DFT results

D019 Fe$_3$Ge in P6$_3$/mmc, no. 194, (10$\bar{1}$1) facet, outermost layer 2 Fe, subsurface FeGe by r2SCAN meta-GGA => outward relaxation of surface Fe atoms relative to the slab center -0.20 angstrom
AlGaInSb$_3$ in Imm2, no. 44, (0 1 0) facet, outermost layer AlGaInSb3, subsurface AlGaInSb3, from the bulk band edges by r2SCAN+rVV10 => valence band maximum below the vacuum level 4.8 eV
Zn$_2$CaSi$_2$ in I4/mmm, no. 139, (1 0 3) facet, outermost layer Zn, subsurface Si by r2SCAN meta-GGA => direction-averaged surface stress (tensile positive) 2.4 N/m
FeZr$_6$Sb$_2$ in P$\bar{6}$2m, no. 189, (10$\bar{1}$0) facet, outermost layer Zr, subsurface Sb by r2SCAN meta-GGA => workfunction 3.7 eV
Be$_3$ZnRbF$_9$ in P$\bar{6}$c2, no. 188, F vacancy defect (VF), site 12l at 0.08 0.42 0.12 by r2SCAN with HSE06 band edges => zero-phonon line (ZPL) for hole capture at q = 0 6.32 eV, E$_{rel}$ (h⁺ capture at q = 0) 2.96 eV, average phonon energy ⟨ħω⟩ for hole trapping at a defect of charge 0 58 meV, S (Huang–Rhys, lower bound) for h⁺ capture at q = 0 51.4, classical barrier for nonradiative hole capture in charge state 0 0.95 eV, free-to-bound emission peak (radiative hole capture, initial q = 0) 3.36 eV
Be$_2$Si$_2$As$_3$P in C2, no. 5, C dopant on a P site (CP) by r2SCAN with HSE06 band edges => acceptor ionization energy (0/-1) 0.05 eV, (0/-1) level's depth below the conduction band minimum 1.56 eV
η′-Sn$_5$Cu$_6$, Se in dilute solid solution by r2SCAN meta-GGA (remark: it replaces Sn; with a chemical potential of 0.0 eV for the replaced atom) => E$_{sol}$ relative to the pure solute element 0.01 eV
BaS$_3$ in P$\bar{4}$2$_1$m, no. 113, F dopant on a S site (FS), site 4e at 0.18 0.68 0.48 by HSE06 hybrid DFT => (+1/0) level relative to the valence band maximum 0.32 eV, donor ionization energy (+1/0) 2.16 eV, acceptor ionization energy (0/-1) 0.75 eV, (0/-1) level's depth below the conduction band minimum 1.72 eV
PNF2 in Cmc21, S on F's site by HSE06 hybrid DFT => (+1/0) level relative to the valence band maximum 2.17 eV, donor ionization energy (+1/0) 5.49 eV, acceptor ionization energy (0/-1) 3.26 eV, (0/-1) level's depth below the conduction band minimum 4.40 eV
Mg$_2$SrSb$_2$ in P$\bar{3}$m1, no. 164, Mn dopant on a Mg site (MnMg) by r2SCAN+rVV10 with HSE06 band edges => number of unpaired electrons in the 0 charge state 5
SrBa$_2$SeO$_6$ in Fm$\bar{3}$m, no. 225, F dopant on an O site (FO), in the growth that favours it most by r2SCAN with HSE06 band edges => defect formation energy E^f for a mid-gap Fermi level 1.50 eV
LiIO3 in Pna21, (100) surface, ending in Li over O, from the bulk band edges by HSE06 hybrid DFT => electron affinity (EA) 2.2 eV
SrSi7N10 in Pc, N on Si's site, site 2a at 0.65 0.38 0.28 by DD-RSH-CAM (remark: further charges may be stable) => (-2/-3) level relative to the valence band maximum 4.45 eV, (-2/-3) level's depth below the conduction band minimum 1.88 eV
Ir$_3$Ge$_7$ in Im$\bar{3}$m, no. 229, (1 1 0) facet, outermost layer Ge, subsurface IrGe$_2$ by r2SCAN meta-GGA => workfunction 4.6 eV
Ga$_4$Fe$_3$ in C2/m, no. 12, (1 1 $\bar{1}$) facet, outermost layer half a layer of Fe, subsurface FeGa by r2SCAN meta-GGA => outward relaxation of surface Fe atoms relative to the slab center -0.15 angstrom
ordered Mg$_{0.25}$Zn$_{0.75}$Te in I$\bar{4}$2m, no. 121, (0 0 1) facet, outermost layer half a layer of Zn, subsurface 2 Te, from the bulk band edges by HSE06 hybrid DFT => electron affinity (EA) 3.2 eV
AlSrF$_5$ in P2$_1$/c, no. 14, S dopant on a F site (SF), site 4e at 0.22 0.61 0.85 by r2SCAN with HSE06 band edges (remark: further charges may be stable) => 300 K emission peak width (FWHM) for capture of a VBM hole by the -1 charge state 0.75 eV
Gd2Si2O7 in Pnma, (100) surface, ending in 2 O over Si by r2SCAN meta-GGA => height of occupied surface states above the valence-band maximum (VBM) 0.76 eV, direction-averaged surface stress (tensile positive) 1.2 N/m
AlK$_3$P$_2$ in P$\bar{1}$, no. 2, Si dopant on a P site (SiP), site 2i at 0.5 0.83 0.32, in the growth that favours it most by r2SCAN+rVV10 with HSE06 band edges (remark: further charges may be stable) => formation energy (charge +1, Fermi level at VBM) 1.45 eV, formation energy (charge 0, Fermi level at VBM) 0.86 eV, formation energy (charge -1, Fermi level at VBM) 1.67 eV
ZrHfSbP in P6$_3$mc, no. 186, (0001) facet, outermost layer half a layer of Sb, subsurface Zr by r2SCAN meta-GGA => workfunction 5.2 eV
LiTaF6 in R-3, (01-12) surface, ending in F over 2 F, from the bulk band edges by r2SCAN meta-GGA => electron affinity (EA) 3.8 eV
monoclinic SrC$_2$, (1 0 $\bar{1}$) facet, outermost layer C, subsurface Sr by r2SCAN meta-GGA => surface energy γ 0.4 J m-2
TlF3 in Pnma, (010) surface, ending in F over TlF by r2SCAN meta-GGA => surface energy γ 0.3 J m-2
CdSe0.257S0.743 in F-43m, random alloy by r2SCAN+rVV10 => atomic volume 26 Å³ per atom
BaSn2S5 in Pccn, (001) surface, ending in Ba over 3 S, from the bulk band edges by HSE06 hybrid DFT => electron affinity (EA) 3.4 eV
Rh$_5$TiSc$_2$B$_2$ in P4/mbm, no. 127, (3 1 1) facet, outermost layer half a layer of Rh, subsurface ScRhB by r2SCAN meta-GGA => surface energy γ 2.2 J m-2
Cd2TeSe in P-4m2, (100) surface, ending in CdSe over CdTe, from the bulk band edges by HSE06 hybrid DFT => electron affinity (EA) 4.5 eV
hexagonal antiperovskite Ba$_3$SbN in P6$_3$/mmc, no. 194, neutral Ba vacancy defect (VBa), Ba-rich by r2SCAN+rVV10 => formation enthalpy 3.2 eV
Mo$_2$Ba$_3$O$_7$ in I4/mmm, no. 139, (1 0 0) facet, outermost layer Mo2Ba3O7, subsurface Mo2Ba3O7, from the bulk band edges by r2SCAN+U => electron affinity (EA) 2.1 eV
CaP$_4$ in P2$_1$/c, no. 14, (0 0 1) facet, outermost layer half a layer of Ca, subsurface P by r2SCAN meta-GGA => workfunction 3.6 eV
Al$_3$ScC$_3$ in P6$_3$/mmc, no. 194, interstitial Al (Al$_{\mathrm{i}}$), in the growth that favours it most by r2SCAN with HSE06 band edges (remark: further charges may be stable) => defect formation energy E^f for a mid-gap Fermi level 2.22 eV
SnZnCu$_2$SeS$_3$ in P1, no. 1, F dopant on a S site (FS), site 1a at 0.86 0.87 0.23, in the growth that favours it most by r2SCAN with HSE06 band edges (remark: further charges may be stable) => formation energy (charge +1, Fermi level at VBM) 0.67 eV, formation energy (charge 0, Fermi level at VBM) 1.50 eV, formation energy (charge -1, Fermi level at VBM) 2.20 eV, formation energy (charge -2, Fermi level at VBM) 4.17 eV